Simulation summary

Within r2SCAN+rVV10, AlTe in R-3m (under biaxial strain of +0.75% in the (0001) plane) is found to have a volume per atom of 31.8 A^3/atom.
Ti2VSi2 in P4/mbm was studied in AM05, where its volume per atom equals 14.1 A^3/atom.
Within r2SCAN, HfPd2P2 in P-3m1 is found to have a volume per atom of 16.4 A^3/atom.
GaAlSTeSe in P1 was studied in LDA, where its volume per atom equals 25.0 A^3/atom.
Ni3InSn2 in P6/mmm was studied in HSE06, where its volume per atom equals 16.9 A^3/atom.
Within PBEsol, AgInGa in Ima2 is found to have a volume per atom of 19.7 A^3/atom.
Within WC, ordered Mg0.75Zn0.25Te in P-43m (under biaxial strain of +1.5% in the (111) plane) is found to have a volume per atom of 32.6 A^3/atom.
Ba3Sc2ZrO9 in P-3m1 (under biaxial strain of +3% in the (11-20) plane) was studied in r2SCAN, where its volume per atom equals 15.2 A^3/atom.